When AlHfN4W2 (P3m1) is calculated with GGA-PBEsol, the formation energy is -0.69 eV per atom.
We ran GGA-PBEsol on Al2P4SnZn (I-42m) and found that its hole mass (harmonic mean over directions) is 0.250 m_e, its shear modulus (Hill average) is 42.88 GPa, its Young's modulus (Hill average) is 109.2 GPa, its elastic constant C11 is 119.0 GPa and its elastic constant C12 is 61.49 GPa.
We ran HSE on Ga5N2P3 (Imm2) and found that its volume is 16.3 Å³ per atom.
When InK2O4Y (P2/m) is calculated with GGA-PBEsol, the volume is 15.1 Å³ per atom.
We ran GGA-PBEsol on Ba2ZnGa (P4/mmm) and found that its volume is 31.8 Å³ per atom.
When Co2Sb2TiV (P-4m2) is calculated with optB86b-vdW, the computed band gap is 0.00 eV.
We ran GGA-PBEsol on ordered Mn2In0.5Al0.5 (Cmmm) and found that its lowest optical phonon at the zone centre (negative if imaginary) is 159.9 cm⁻¹.
We ran GGA-PBEsol on Hf3CuAl3Si2 (P-62m) and found that its bulk modulus is 141 GPa.
When BiMg2O6Y (R3) is calculated with PET-OMat-S (machine-learned potential), the bulk modulus is 123 GPa.
When B3Nb (R-3m) is calculated with vdW-DF3-opt2, the volume is 9.9 Å³ per atom.
When ordered Sn0.5Ge0.5S2 (I-4) is calculated with sX-LDA (remark: doubtful: it relaxed to a cell whose proportions differ from the given one's by over 8%), the volume is 24.5 Å³ per atom.
When zinc-blende Si0.5Ge0.5 is calculated with r²SCAN, the formation energy is 0.02 eV per atom.
When I2PbS2Sn2 (C2/m) is calculated with SCAN+rVV10, the volume is 33.6 Å³ per atom.
When Al2SnGeSe3S (Cm) is calculated with r²SCAN (remark: doubtful: the cell and its end members may not have kept one structure), the energy of mixing from Al2Sn2Se3S and Al2Ge2Se3S in the Fmm2 structure is -1.880 meV/atom.
We ran GAM on Mg3S2SeTe3Zn3 (Cm) (-1% strain applied along the [010] axis) and found that its energy relative to the unstrained cell is 0.542 meV/atom and its uniaxial stress, positive in tension is -0.564 GPa.
When KScTe2 (R3m) is calculated with HSE, the volume is 35.8 Å³ per atom.
We ran PET-MAD-S 1.6 (machine-learned potential) on platinum(II) sulfate (I-4) and found that its lowest optical phonon at the zone centre (negative if imaginary) is 166.0 cm⁻¹, its mean lattice thermal conductivity at 300 K is 20.82 W/(m K), its lattice thermal conductivity across the c axis at 300 K is 28.25 W/(m K), its lattice thermal conductivity along the c axis at 300 K is 5.967 W/(m K) and its mean lattice thermal conductivity at 300 K with a single isotope of each element is 20.95 W/(m K).
We ran HSE on RbCrS2 (R3m) and found that its magnetic moment is 0.75 μB per atom.
When ordered Sn0.2Si0.7Ge0.1 (Cm) is calculated with HSE, the formation energy is 0.09 eV per atom.
When CaHfPt2 (P4/mmm) is calculated with PET-OMat-S (machine-learned potential), the lowest optical phonon at the zone centre (negative if imaginary) is 71.73 cm⁻¹.
We ran GGA-PBEsol on Nb5Pt (Cmmm) and found that its density of states within about 0.2 eV of the Fermi level is 0.783 states/eV per atom, its shear modulus (Hill average) is 74.71 GPa, its Young's modulus (Hill average) is 200.1 GPa, its Poisson's ratio (Hill average) is 0.339, its longitudinal speed of sound in a polycrystal is 5.341 km/s and its transverse speed of sound in a polycrystal is 2.637 km/s.
We ran HSE on Ge3N8Zr3 (R-3m) and found that its computed smallest direct gap is 2.663 eV.
When LaPPd (P-6m2) is calculated with PET-OMAD-S (machine-learned potential), the volume is 20.5 Å³ per atom.
When Ag2GaZr (I4/mmm) is calculated with PET-OMAD-S (machine-learned potential) (remark: without LO-TO splitting), the highest zone-center phonon is 193 cm⁻¹.
We ran r²SCAN on CHf2N2V2 (Imm2) and found that its volume is 11.7 Å³ per atom.
We ran RPA@r2SCAN on quaternary Heusler AlCoFeTi and found that its formation energy is -0.51 eV per atom.
When SnPb4Ge5 (R3m) is calculated with r²SCAN (remark: without LO-TO splitting), the highest zone-center phonon is 213 cm⁻¹.
We ran SCAN on Hf3OZr (Pm-3m) and found that its density of states within about 0.2 eV of the Fermi level is 0.664 states/eV per atom.
When open-framework Si (Si24) (Cmcm) (+1.6% uniaxial strain along [010], other dimensions held) is calculated with SevenNet-l3i5 (machine-learned potential), the energy relative to the unstrained cell is 2.560 meV/atom and the uniaxial stress, positive in tension is 2.308 GPa.
We ran r2SCAN+D3(BJ) on CsRbK2Zn2O4 (Amm2) and found that its mean electronic relative permittivity is 2.860 and its long-wavelength refractive index (mean over directions) is 1.691.
When BaSiSr (P42/mmc) is calculated with PET-OMat-S (machine-learned potential), the volume is 40.2 Å³ per atom.
We ran PET-OMat-S (machine-learned potential) on Au3AsTe4 (I-42m) (on the lattice of Cu3AsTe4) (remark: without LO-TO splitting) and found that its highest zone-center phonon is 208 cm⁻¹.